crystal, symmetry, case, method, result
tetragonal ordered Sn0.8Ge0.2Te, "I4, #79", "(100) slab, 14.7 Å thin film", HSE06 hybrid DFT, theoretical band gap 0.90 eV
B20 AlPt, -, "Ge at the Al position, 1 of 16 replaced", r2SCAN meta-GGA, unit cell dimension a 4.884 angstrom; average distance from the dopant site to its 7 nearest neighbors 2.617 angstrom; change in average atomic volume 0.373 %
triclinic As4Hf2Pd4Ti, "P1, #1", "Sc at the Hf position (15-fold site), 1 of 6 replaced", MS0, theoretical energy gap between occupied and unoccupied states 0.000 eV
trigonal CaMg2S3, "P-3m1, #164", -, DFT (PBEsol), C13 41.88 GPa; C33 133.7 GPa; C44 49.87 GPa; νH 0.231; longitudinal sound velocity vl (polycrystalline) 7.064 km/s; polycrystalline transverse sound velocity 4.177 km/s